{"formula": "Mn3Si4", "sg": "I4/mmm", "case": "spins ferromagnetic", "xc": "DFT (PBEsol)", "net moment [μB per atom]": 0.05}